DFT results

Cs3TaTe2Po2 (Fmm2)
functional: r²SCAN+rVV10
hole eff. mass (directional harmonic avg.): 0.961 m_0

BeCdZn2S4 (Amm2)
functional: GGA-PBEsol
hole eff. mass (directional harmonic avg.): 0.464 m_0
Hill shear modulus: 30.54 GPa
modulus of elasticity (Hill average): 80.59 GPa
VRH Poisson's ratio: 0.319
polycrystalline longitudinal elastic wave velocity vl: 5.290 km s⁻¹

Cd5STe3Se (P1)
functional: GGA-PBEsol
hole eff. mass (directional harmonic avg.): 0.160 m_0
max. Γ phonon freq. (computed cell): 258.6 cm⁻¹
E_mix (ref. Cd5STe4 and Cd5SSe4, both I-4): 3.996 meV per atom

SrZnC2O6 (R-3)
functional: r²SCAN+D3(BJ)
hole eff. mass (directional harmonic avg.): 2.690 m_0

Cs3RbPd2Te2Se2 (P1)
functional: r²SCAN
hole eff. mass (directional harmonic avg.): 1.327 m_0
max. Γ phonon freq. (computed cell): 210.1 cm⁻¹
E_mix (ref. Cs3RbPd2Te4 and Cs3RbPd2Se4, both C2): 14.67 meV per atom

Ca4Bi6O13 (Amm2)
functional: r²SCAN+D3(BJ)
hole eff. mass (directional harmonic avg.): 1.225 m_0

Na3AgBr3I (Pm-3m)
functional: r²SCAN
remark: doubtful
hole eff. mass (directional harmonic avg.): 0.759 m_0

Ti2Si5C7 (R3m)
functional: GFN1-xTB (tight binding)
hole eff. mass (directional harmonic avg.): 1.330 m_0

Tl3BiSe3 (R3m)
functional: TASK
hole eff. mass (directional harmonic avg.): 0.431 m_0

half-Heusler NbIrGe (F-43m)
functional: TASK
hole eff. mass (directional harmonic avg.): 0.629 m_0

In2CH2 (P-3m1)
functional: r²SCAN
remark: doubtful
hole eff. mass (directional harmonic avg.): 0.275 m_0

KMgBN2 (I-4m2)
functional: r²SCAN
remark: doubtful
hole eff. mass (directional harmonic avg.): 3.089 m_0

SrPb4SeS4 (Imm2)
functional: GGA-PBEsol
remark: doubtful
hole eff. mass (directional harmonic avg.): 0.200 m_0

Cs2RbKH4 (Cmmm)
functional: GGA-PBEsol
remark: doubtful
hole eff. mass (directional harmonic avg.): 0.657 m_0

K3AuSeS (R3c)
functional: r²SCAN
remark: doubtful
hole eff. mass (directional harmonic avg.): 2.814 m_0

ZnScAsSe (R3m)
functional: optB88-vdW
hole eff. mass (directional harmonic avg.): 1.580 m_0

HgMg4Se4Te (Imm2)
functional: LAK
remark: doubtful
hole eff. mass (directional harmonic avg.): 0.565 m_0

Ba3In2As4 (C2/c)
functional: GGA-PBEsol
hole eff. mass (directional harmonic avg.): 0.255 m_0
Hill shear modulus: 19.78 GPa
modulus of elasticity (Hill average): 50.86 GPa
max. Γ phonon freq. (computed cell): 206.2 cm⁻¹
VRH Poisson's ratio: 0.286
polycrystalline longitudinal elastic wave velocity vl: 3.454 km s⁻¹

Ag2ZrSeTe2 (Cmc21)
functional: HSE
remark: doubtful
hole eff. mass (directional harmonic avg.): 0.273 m_0

NaLiSrBr4 (Cm)
functional: r²SCAN
remark: doubtful
hole eff. mass (directional harmonic avg.): 3.119 m_0

Rb2BeO2 (Ibam)
functional: r²SCAN
hole eff. mass (directional harmonic avg.): 2.682 m_0

Li3TaTe4 (P-43m)
functional: r²SCAN
hole eff. mass (directional harmonic avg.): 1.195 m_0

Ga2Al4P3As3 (P-4m2)
functional: GGA-PBEsol
hole eff. mass (directional harmonic avg.): 0.258 m_0
Hill shear modulus: 44.23 GPa
modulus of elasticity (Hill average): 111.7 GPa
elastic constant C11: 146.6 GPa
elastic constant C12: 31.20 GPa

Ba2CaSiO5 (P-42m)
functional: GGA-PBEsol
remark: doubtful
hole eff. mass (directional harmonic avg.): 0.945 m_0